crystal  symmetry  theory  remark  result
La4SbAs2Te  P2/m, No. 10  r²SCAN+rVV10  -  nearest neighbours (La–As) 3.07 Å; nearest neighbours (La–Sb) 3.23 Å; nearest neighbours (La–Te) 3.26 Å
Zr2PSe2  R-3m, No. 166  r²SCAN+rVV10  -  shear modulus 32.1 GPa; Young's modulus 79.4 GPa; Poisson ratio 0.24; density 5.50 g/cm³; hydrostatic bulk modulus 44.1 GPa; universal anisotropy index 2.6
HfRhPtIn  I-4m2, No. 119  r²SCAN  metallic, and in good metals electrons carry most of the heat  electronic thermal conductivity by Wiedemann Franz at 300 K 24 W/(m K); bulk over shear modulus 2.68; longitudinal sound speed 4.45 km/s; transverse sound speed 2.22 km/s; mean sound speed 2.49 km/s; Debye temperature 288 K; minimum lattice thermal conductivity 0.75 W/(m K)
C6H6KLiO7  P-1, No. 2  r²SCAN+rVV10  -  hole density of states mass 17 m_e; effective density of valence states at 300 K 1.8e+21 per cm³; distance to the next valence band 0.00 eV
C7H11NO4S  P-1  r²SCAN+rVV10  -  nearest neighbours (H–O) 0.97 Å; nearest neighbours (H–N) 1.03 Å; nearest neighbours (C–H) 1.08 Å; nearest neighbours (C–C) 1.38 Å; nearest neighbours (O–S) 1.45 Å
C6H4CdN4S2  P21/m, No. 11  r²SCAN+rVV10  -  mean electron mass 5.10 electron masses
NbIr2Cu  I4/mmm, No. 139  r²SCAN  -  permittivity at 633 nm (ε1) 4.7; permittivity at 633 nm (ε2) 19
LaMgIrZn2  Imm2  r²SCAN  -  reflectance (450 nm) 59 %; reflectance (550 nm) 53 %; reflectance (633 nm) 61 %; reflectance (650 nm) 62 %
Rb3LaBr6  P21/c, No. 14  r²SCAN+rVV10  -  calculated least direct gap 4.63 eV
MgZn(TeO3)2  C2/c, No. 15  r²SCAN  -  electrons per atom (filled shells, Zn 3d) 9.9; band centre from the valence band top (filled shells, Zn 3d) -4.69 eV; electrons per atom (filled shells, Te 5s) 1.3; band centre from the valence band top (filled shells, Te 5s) -8.14 eV; electrons per atom (filled shells, Te 5p) 1.9; band centre from the valence band top (filled shells, Te 5p) -4.48 eV
La3Ge7  Cmmm, No. 65  r²SCAN  -  colour CIELAB (L*) 80; colour CIELAB (a*) 4; colour CIELAB (b*) 3; colour CIELAB (C*) 5
Sr2Y2Sn2O  I4/mmm, No. 139  r²SCAN  -  wavelength (dip in reflectance) 650 nm; reflectance (dip in reflectance) 35 %
Sn3Ge2Te6  R-3m, No. 166  r²SCAN+rVV10  -  energy of formation -0.16 eV per atom
Ta4BTe8  Pbam, No. 55  r²SCAN+rVV10  -  electrons per atom (filled shells, Te 5p) 4.1; band centre from the Fermi level (filled shells, Te 5p) -3.14 eV
La3RhNTe  P21/m, No. 11  r²SCAN+rVV10  -  states at Fermi level with spin-orbit coupling 0.51 per eV per atom
Mg4ZnSn  R-3m, No. 166  r²SCAN  -  interband ε2 (0.5 eV) 65; interband ε2 (0.75 eV) 32; interband ε2 (1 eV) 16; interband ε2 (1.25 eV) 10; interband ε2 (1.5 eV) 7.3; interband ε2 (2 eV) 5.9
FrCr5Te8  C2/m, No. 12  r²SCAN+rVV10  -  states at the Fermi level 0.20 per eV per atom
ScZr3C2S2  P3m1  r²SCAN  -  states at the Fermi level per eV per atom of its element (Sc 3d) 0.59; states at the Fermi level per eV per atom of its element (Zr 4d) 0.68; states at the Fermi level per eV per atom of its element (C 2p) 0.075; states at the Fermi level per eV per atom of its element (S 3p) 0.052
Fe3Pd12Ga  P4/mmm, No. 123  r²SCAN  -  volume 14.4 Å³ per atom
ScOBr  Pmmn  HSE  -  calculated band gap 4.81 eV
La4AuIn3  P4/mmm, No. 123  r²SCAN  -  electrons per atom (filled shells, La 5d) 2.2; band centre from the Fermi level (filled shells, La 5d) -1.87 eV; electrons per atom (filled shells, La 4f) 0.1; band centre from the Fermi level (filled shells, La 4f) -1.26 eV; electrons per atom (filled shells, Au 5d) 9.6; band centre from the Fermi level (filled shells, Au 5d) -4.87 eV
C16H13IN2O  P-1, No. 2  r²SCAN+rVV10  -  nearest neighbours (H–O) 1.00 Å; nearest neighbours (C–H) 1.08 Å; nearest neighbours (C–N) 1.29 Å; nearest neighbours (C–C) 1.38 Å; nearest neighbours (C–O) 1.40 Å; nearest neighbours (C–I) 2.11 Å
Rb3Tl3PbO8  R-3m, No. 166  r²SCAN  -  mean electron mass 0.36 electron masses
CaPdIn4  Pmma, No. 51  r²SCAN  -  width of hyperbolic range 0.00 eV; mean interband ε2 from 800 to 2500 nm 46
RbCaBrCl2  P4mm, No. 99  r²SCAN+rVV10  -  mean Bader basin volume (Rb) 32.0 Å³; mean Bader basin volume (Ca) 12.7 Å³; mean Bader basin volume (Br) 43.1 Å³; mean Bader basin volume (Cl) 36.2 Å³
Ag5Zn6Al  C2/m, No. 12  r²SCAN  -  colour CIELAB (L*) 90; colour CIELAB (a*) 0.00; colour CIELAB (b*) 0.00; colour CIELAB (C*) 0.00
Mg8Pt4B  Fd-3m, No. 227  r²SCAN  -  nearest neighbours (Pt–B) 2.11 Å; nearest neighbours (Mg–B) 2.65 Å; nearest neighbours (Mg–Pt) 2.68 Å
double perovskite strontium copper tungstate  -  r²SCAN  -  quadrupole coupling size (Cu) 90.8 MHz; highest NQR line (Cu) 45.4 MHz; field gradient Vzz (W) -6.50 ×10²¹ V/m²; field gradient's asymmetry (W) 0.17
K3Pu(PO4)2  P21/m, No. 11  HSE  -  calculated least direct gap 3.64 eV
ZrTaCo  Fddd, No. 70  r²SCAN  -  mean Bader charge (Zr) 1.11 e; mean Bader charge (Ta) 0.29 e; mean Bader charge (Co) -1.40 e
LaY2In2  P4/mbm  r²SCAN  -  energy of formation -0.50 eV per atom
La2PdAl4Ge2  I4/mmm  r²SCAN  -  volume 21.0 Å³ per atom